Computed values

GGA-PBE predicts that trigonal CuAl [P3m1, No. 156] has a calculated band gap of 0.00 eV. Experimentally, CuAl (body-centered orthorhombic) has a band gap of 0 eV (metallic, no gap).